Calculated properties

crystal  symmetry  method  remark  ΔE_mix vs. I-43m Rb3BiS4 and I-43m Rb3AsS4 [meV/atom]
Rb6BiAsS8  P-43m, No. 215  HSE06  doubtful: the cell and its end members may not have kept one structure  2.405